* SnGeSi6 in R3m: PBE bulk modulus 75 GPa
* CaSrSn₂O₆ in Fm-3m, #225: MACE-MPA-0 (machine-learned potential) bulk modulus 146 GPa
* YVO₃ in Pm-3m, #221: PET-OMat-S (machine-learned potential) bulk modulus 171 GPa
* SrCaO₂ in R-3m, #166: rigid-ion Morse (force field) bulk modulus 95 GPa
* CoCuSi₂As₂ in R3m, #160: SevenNet-l3i5 (machine-learned potential) bulk modulus 133 GPa
* TaMo7 in P2/m: PET-OMat-S (machine-learned potential) bulk modulus 243 GPa
* InBPAs in Pmm2, #25: PBE bulk modulus 82 GPa
* Pt2AlCu9 in P4/mmm: MACE-MPA-0 (machine-learned potential) bulk modulus 145 GPa